According to hybrid DFT (HSE06), In₄GaSb₂As₃ (Cm, monoclinic) has a calculated band gap of 0.19 eV.
At the DFT (r2SCAN) level, Ba₂YZrO₆ (C2/m, monoclinic) (pressurized to 10 GPa) shows a calculated band gap of 0.00 eV.